First-principles data

Ba3HfSn2O9 (P4/mmm) (-1% biaxial strain in the (001) plane) was studied in PET-OMat-S (machine-learned potential), where its energy relative to the unstrained structure equals 2.855 meV per atom and its average in-plane stress (tensile positive) equals -3.148 GPa.
La<sub>2</sub>ScAlO<sub>6</sub> (R-3, no. 148) (+0.8% biaxial strain in the (0001) plane) was studied in SevenNet-l3i5+D3(BJ) (machine-learned potential), where its energy relative to the unstrained structure equals 1.749 meV per atom and its average in-plane stress (tensile positive) equals 2.873 GPa.
NiAgCu2 (R3m) (-1% uniaxial strain along [0001]) was studied in MACE-MPA-0 (machine-learned potential), where its energy relative to the unstrained structure equals 0.717 meV per atom and its applied uniaxial stress (σ > 0 for tension) equals -1.720 GPa.
Ru<sub>3</sub>PtNi<sub>3</sub>Ge<sub>4</sub> (P3m1, no. 156) (-2.25% biaxial strain in the (0001) plane) was studied in MACE-MPA-0 (machine-learned potential), where its energy relative to the unstrained structure equals 12.82 meV per atom and its average in-plane stress (tensile positive) equals -6.237 GPa.
Li<sub>2</sub>TaNbO<sub>6</sub> (R3, no. 146) (-3% uniaxial strain along [0001]) was studied in PBEsol, where its energy relative to the unstrained structure equals 6.525 meV per atom and its applied uniaxial stress (σ > 0 for tension) equals -6.361 GPa.
Within PET-OMat-S (machine-learned potential), an atomically thin sheet of IrAsI (-3% biaxial strain in its plane) is found to have an energy relative to the unstrained structure of 15.55 meV per atom and an average in-plane stress σ<sub>2D</sub> (+ tensile, − compressive) of -1.833 N/m.
Within PBEsol, HgZn2O3 (R3) (+1.2% biaxial strain in the (0001) plane) is found to have an energy relative to the unstrained structure of 1.446 meV per atom and an average in-plane stress (tensile positive) of 1.600 GPa.
Within SevenNet-l3i5+D3(BJ) (machine-learned potential), SrSbSe<sub>2</sub>F (P4/nmm, no. 129) (-2.4% biaxial strain in the (001) plane) is found to have an energy relative to the unstrained structure of 10.58 meV per atom and an average in-plane stress (tensile positive) of -3.082 GPa.
A sheet of WSSe (-0.8% biaxial strain in its plane) was studied in r²SCAN, where its energy relative to the unstrained structure equals 2.269 meV per atom and its average in-plane stress σ<sub>2D</sub> (+ tensile, − compressive) equals -1.433 N/m.
Within PET-MAD-S 1.6 (machine-learned potential), CoB (Pnma, no. 62) (+1.6% biaxial strain in the (001) plane) is found to have an energy relative to the unstrained structure of 5.828 meV per atom and an average in-plane stress (tensile positive) of 7.577 GPa.
Within SevenNet-0 (machine-learned potential), fergusonite YNbO<sub>4</sub> (C2/c, no. 15) (+1.5% uniaxial strain along [001]) is found to have an energy relative to the unstrained structure of 1.375 meV per atom and an applied uniaxial stress (σ > 0 for tension) of 2.109 GPa.
SiO<sub>2</sub> (Fddd, no. 70) (-0.5% uniaxial strain along [100]) was studied in non-SCC DFTB (tight binding), where its energy relative to the unstrained structure equals 0.123 meV per atom and its applied uniaxial stress (σ > 0 for tension) equals -0.601 GPa.
Within PET-OMat-S (machine-learned potential), VCrSe2 (C2/m) (+2.4% uniaxial strain along [010]) (remark: doubtful) is found to have an energy relative to the unstrained structure of 2.500 meV per atom and an applied uniaxial stress (σ > 0 for tension) of 1.840 GPa.
NiFe (R-3m) (+0.8% biaxial strain in the (0001) plane) was studied in MACE-MPA-0 (machine-learned potential), where its energy relative to the unstrained structure equals 1.453 meV per atom and its average in-plane stress (tensile positive) equals 2.511 GPa.
Ti<sub>3</sub>VO<sub>6</sub> (Pm, no. 6) (-1% uniaxial strain along [010]) was studied in PET-OMat-S (machine-learned potential) (remark: doubtful: it relaxed to a cell whose proportions differ from the given one's by over 8%), where its energy relative to the unstrained structure equals 0.750 meV per atom and its applied uniaxial stress (σ > 0 for tension) equals -2.039 GPa.
Within PET-MAD-S 1.6+D3(BJ) (machine-learned potential), TaNbO<sub>5</sub> (Pmm2, no. 25) (+3.6% shear strain between [010] and [100]) is found to have an energy relative to the unstrained structure of 1.019 meV per atom and a τ of 0.681 GPa.
Within PBEsol, hexagonal WSi2 (P6222) (+1% biaxial strain in the (11-20) plane) is found to have an energy relative to the unstrained structure of 4.226 meV per atom and an average in-plane stress (tensile positive) of 5.071 GPa.
Within SevenNet-0 (machine-learned potential), Cd<sub>2</sub>ZnS<sub>2</sub>Se (P3m1, no. 156) (+2.25% biaxial strain in the (0001) plane, other dimensions held) is found to have an energy relative to the unstrained structure of 8.390 meV per atom and an average in-plane stress (tensile positive) of 2.237 GPa.
CuZnSSe (P3m1, no. 156) (+1% biaxial strain in the (10-10) plane) was studied in SevenNet-l3i5 (machine-learned potential), where its energy relative to the unstrained structure equals 1.072 meV per atom and its average in-plane stress (tensile positive) equals 0.856 GPa.
Within r²SCAN, ScCu<sub>2</sub>InO<sub>4</sub> (P-3m1, no. 164) (+2% biaxial strain in the (0001) plane) is found to have an energy relative to the unstrained structure of 6.973 meV per atom and an average in-plane stress (tensile positive) of 4.123 GPa.
Within PBEsol, an atomically thin sheet of Bi<sub>5</sub>SbS<sub>9</sub> (+1% biaxial strain in its plane) is found to have an energy relative to the unstrained structure of 1.481 meV per atom and an average in-plane stress σ<sub>2D</sub> (+ tensile, − compressive) of 0.904 N/m.
24R-SiC (R3m) (-0.75% uniaxial strain along [0001]) was studied in Tersoff (force field), where its energy relative to the unstrained structure equals 0.874 meV per atom and its applied uniaxial stress (σ > 0 for tension) equals -3.836 GPa.
Co<sub>3</sub>Ni<sub>2</sub>Si<sub>10</sub> (C2/m, no. 12) (+2% uniaxial strain along [001]) was studied in PET-OMat-S (machine-learned potential), where its energy relative to the unstrained structure equals 2.418 meV per atom and its applied uniaxial stress (σ > 0 for tension) equals 2.899 GPa.
ordered Ge<sub>0.9</sub>Si<sub>0.1</sub> (I-4m2, no. 119) (+1.2% biaxial strain in the (001) plane) was studied in Tersoff (force field), where its energy relative to the unstrained structure equals 3.030 meV per atom and its average in-plane stress (tensile positive) equals 1.781 GPa.